compound, symmetry, case, theory, remark, result
Si2PN3, "P2_1, #4", -, GW (G₀W₀@HSE06), -, computed E_g 3.3 eV
Cd4Se3Te, "Cm, #8", "(100) biaxial strain, ε = +2.4%", DFT (r2SCAN), -, longest Se–neighbour distance in the first coordination sphere 2.724 Å; strain component in the direction normal to (100) -2.089 %
KNbO3, Pm-3m, -, DFT-PBEsol, -, computed E_g (direct) 2.153 eV
Mg2Cu3SbO6, "R-3c, #167", -, MACE-MPA-0+D3(BJ) (machine-learned potential), -, mean atomic volume 12 A^3/atom
Rb8SeSTe2, P2/m, -, SCAN+rVV10, doubtful, hole effective mass (harmonic mean over directions) 2.692 m0
Lu2SbO2, I4/mmm, -, DFT (r2SCAN), -, density of electronic states g(E) within roughly 0.2 eV on either side of the Fermi level 0.117 states/eV per atom
GaAl4PAs4, "Imm2, #44", in the InAl4PAs4 lattice, MACE-MPA-0 (machine-learned potential), -, bulk modulus 66 GPa
antiperovskite Ca3SnO, Pm-3m, +0.75% biaxial strain in the (110) plane, DFT (r2SCAN), doubtful: the gap is so narrow that the bands may be crossed or inverted, computed E_g 0.1 eV
LaBiCu2O4, P-3m1, on the lattice of LaYCu2O4, SevenNet-l3i5 (machine-learned potential), -, bulk modulus 129 GPa
MgHg2Te3, "P-3m1, #164", in the CdHg2Te3 lattice, DFT (r2SCAN), -, density of electronic states g(E) within roughly 0.2 eV on either side of the Fermi level 0.527 states/eV per atom
Ba3In2As2P2, Cm, -0.75% biaxial strain in the (001) plane, SOGGA, -, mean atomic volume 29 A^3/atom
Al3Ga, "Pm-3m, #221", -, hybrid DFT (HSE06), -, mean atomic volume 17 A^3/atom